C14H9I (Pnma), at 1.5 GPa
functional: rVV10
lowest optical phonon at the zone centre (negative if imaginary): 21.99 cm⁻¹

ZrBaN₂ (R-3m, no. 166)
functional: TM
mean Fermi velocity: 2.671 10⁵ m/s

AgRh₅P (P4/mmm, no. 123)
functional: r2SCAN meta-GGA
density: 10.76 g/cm³
mean distance to the nearest neighbour: 2.476 Å
lattice constant a: 3.891 Å
lattice constant c: 6.661 Å
mean distance from the Rh site to its first shell of neighbours: 2.608 Å

Ga2HfO5 (Cmcm)
functional: HSE06 hybrid DFT
calculated band gap: 5.2 eV

AgCo₄Ti₅ (P4/mmm, no. 123), under uniaxial strain of +1% in the [110] direction
functional: GGA-PBEsol
remark: doubtful
net moment: 0.3 μB per atom

MgIn2Se2Te2 (C2), -2.4% biaxial strain in the (001) plane
functional: r2SCAN meta-GGA
calculated smallest direct gap: 1.471 eV

C₈H₃₂B₆CrO₂ (P2₁/c, no. 14)
functional: optB88-vdW
remark: not the ground state; doubtful: the run may have ended in a false, metastable or unconverged electronic or spin state
net moment: 0.0 μB per atom

NiMnCo₂Fe₆ (P4mm, no. 99), P4mm site ordering, fraction of unlike pairs = 0%
functional: GGA-PBEsol
volume: 11 Å³ per atom

Al₄Ir₃Pt (Im-3m, no. 229)
functional: HISS
remark: doubtful: the cell is unstable against strain in DFT
elastic constant C11: 237.6 GPa
elastic constant C12: 260.5 GPa
elastic constant C44: 138.9 GPa

CaBi2O6 (P-31m)
functional: M11
calculated smallest direct gap: 7.811 eV

Ge3Cl2Br4 (P-3m1), +1.2% biaxial strain in the (0001) plane
functional: DFT-LDA
mean electron mass: 0.43 electron masses

In₂NiO₄ spinel, alternating spin-up and spin-down (001) planes
functional: GGA-PBEsol
remark: doubtful: the gap is so narrow that the bands may be crossed or inverted
calculated band gap: 0.1 eV

Ni₄Pt₄CoFe₃ (Pmm2, no. 25)
functional: PET-OMat-S (machine-learned potential)
energy of formation: -0.2 eV per atom

GaZnRu₂Cr (Pmmn, no. 59)
functional: GGA-PBEsol
net moment: 0.2 μB per atom

CdPb₃Se₄ (P4/mmm, no. 123), +1% (100) biaxial strain
functional: r2SCAN-L
volume: 29 Å³ per atom

Ta₈N (P4₂/mnm, no. 136)
functional: optB88-vdW
density of states within about 0.4 eV of the Fermi level: 0.805 states/eV per atom

PbAgSr (P-62m, no. 189)
functional: PET-MAD-S 1.6 (machine-learned potential)
remark: doubtful: it relaxed to a cell whose proportions differ from the given one's by over 8%
elastic constant C44: 20.27 GPa
Poisson's ratio (Hill average): 0.339
longitudinal speed of sound in a polycrystal: 2.638 km/s
transverse speed of sound in a polycrystal: 1.304 km/s
elastic Debye temperature: 142.4 K

Pt₆TaMg (P4/mmm, no. 123)
functional: r2SCAN meta-GGA
energy of formation: -0.8 eV per atom

Fe₂Ba₂OSe₂H₂ (I4/mmm, no. 139)
functional: r2SCAN meta-GGA
volume: 19 Å³ per atom

ordered GaSe₀.₂₅S₀.₇₅ (Pm, no. 6)
functional: GW (G0W0 from r2SCAN)
calculated band gap: 2.7 eV

VMn2Ge (P4/mmm), +1.2% biaxial strain in the (100) plane
functional: LDA+SOC
calculated band gap: 0.0 eV

AgCN (R3m), +1% biaxial strain in the (11-20) plane
functional: evGW0@r2SCAN
calculated band gap: 6.2 eV

Al₄In₂N₃P₃ (Cm, no. 8)
functional: DFT-LDA
calculated band gap: 0.0 eV

AlNiMoTa (F-43m, no. 216), +1.5% axial strain along [001] at fixed cross-section
functional: r2SCAN meta-GGA
density of states within about 0.2 eV of the Fermi level: 0.354 states/eV per atom
mean Fermi velocity: 2.150 10⁵ m/s
energy relative to the unstrained cell: 2.900 meV/atom
uniaxial stress, positive in tension: 4.334 GPa